First-principles data

formula; functional; mean atomic volume [A^3/atom]
δ-K3AlF6; DFT (r2SCAN); 15.6